Computed values

When electrons in Ag2MgSnSe4 [I-42m] is calculated with HSE06 with spin–orbit coupling, the Seebeck coefficient (1e+18 cm⁻³ doping, 900 K) is -398 μV K⁻¹, the Seebeck coefficient (1e+19 cm⁻³ doping, 900 K) is -213 μV K⁻¹ and the Seebeck coefficient (1e+20 cm⁻³ doping, 900 K) is -85 μV K⁻¹.

When electrons in MgZnSeS [P3m1] is calculated with r2SCAN with spin–orbit coupling, the Seebeck coefficient (1e+18 cm⁻³ doping, 900 K) is -423 μV K⁻¹, the Seebeck coefficient (1e+19 cm⁻³ doping, 900 K) is -232 μV K⁻¹ and the Seebeck coefficient (1e+20 cm⁻³ doping, 900 K) is -84 μV K⁻¹.